First-principles data

DFT (r2SCAN) gives triclinic Cu2CdGeSe2Te2 (P1) an average volume per atom of 25.8 A^3/atom.